At the HSE level, the (10-10) face of Ag₃Ba₂In₆ (P-62m, no. 189) (14.9 Å thick film) shows a workfunction of 2.97 eV.
According to r²SCAN, the (100) face of Al₄Ga₄Mg₅ (I4/m, no. 87) (7.7 Å thick film) has a workfunction of 3.82 eV.
According to r²SCAN, the (010) face of Ba₆N₂P (C2/m, no. 12) (8.2 Å thick film) has a workfunction of 2.10 eV.
According to DFT-LDA, a thin (001)-oriented layer of NiPd (parent-cubic {311} orientation, with a thickness of about 9 Å) has a workfunction of 5.28 eV.
According to GGA-PBEsol, a bromine-for-tellurium substitution (next to 3 Bi) in a sheet of BiSbSeTe₂ (Br doping level: 12.5%) (remark: doubtful) has a workfunction of 4.06 eV.
According to HSE, the (10-10) face of Au₂SbSn (R-3m, no. 166) (11.7 Å thick film) has a workfunction of 4.56 eV.
At the HSE level, the (100) face of AgAl₂Co (I-4m2, no. 119) (9.1 Å thick film) shows a workfunction of 4.45 eV.
According to optB88-vdW, the (10-10) face of Au₅Ta (P-62m, no. 189) (4.3 Å thick film) has a workfunction of 5.25 eV.